DFT results

| compound | system | theory | remark | result |
|---|---|---|---|---|
| the gas-phase dissociation In(OH)(Me-amd)2 → In(OH)(Me-amd) + Me-amd | Me-amd: N,N'-dimethylacetamidinato | r2SCAN-D4//ωB97X-D3(BJ) | not checked against measurements | bond dissociation energy (BDE) at 0 K 3.02 eV |
| α-cristobalite SiO2(101) surface with 4.9 single silanol groups per nm² | band of the O-H stretch of hydrogen-bonded OH bonded to Si (one mode per cell) at the reacting site after the step O-H* + HfCp(NMe2)3 → O-Hf(NMe2)3* + CpH, cell covering 1.6 square nanometres | GGA-PBEsol | not checked against measurements; the product may have lower forms | per-cell infrared absorption intensity for light polarized normal to the surface 940 km/mol |